| formula | case | method | remark | apparent activation barrier, referenced to the gas-phase reactant [eV] | difference in gas-referenced transition-state energy between the covered and clean surfaces (covered − clean) [eV] |
|---|---|---|---|---|---|
| reaction Rh(EtCp)(CO)2* → Rh(cyclo[C(CHCH3)CHCHCHCH])(CO)2* + H* on Rh(111) precovered with 10.2 O per nm² | surface cell area 1.57 nm² | RPBE//rev-vdW-DF2 | the barrier may be far too high, as the path may not begin at the reactant's lowest pose | 1.95 | 2.47 |